Q: What does r²SCAN give for the Si adatom on the Mo/Si-terminated (110) surface of C11b MoSi$_{2}$ (ideal cut) (remark: not checked against measurements; this ideal face wouldn't be stable in equilibrium)?
A: The harmonic TST attempt frequency for the [$\bar{1}$10] hop is 16 THz and the magnitude of the imaginary frequency at the saddle point, along [$\bar{1}$10] is 4.5 THz.

Q: What does r²SCAN give for the La adatom on ThSi$_{2}$-structured LaSi$_{2}$(101) with Si termination (top atoms shifted to the lowest form found in the cut's own cell) (remark: not checked against measurements; its lowest form is La on Si's site plus Si adatom; a lower path may exist; uses lower magnetic states in which it wasn't relaxed; this form of the face wouldn't be stable in equilibrium)?
A: The harmonic TST attempt frequency for the [010] hop is 4.4 THz and the magnitude of the imaginary frequency at the saddle point, along [010] is 1.2 THz.